Hf3FeSi3 (C2/m) was studied in r2SCAN, where its bulk modulus equals 154 GPa.
Within r2SCAN, orthorhombic KMgCl3 is found to have a bulk modulus of 35 GPa.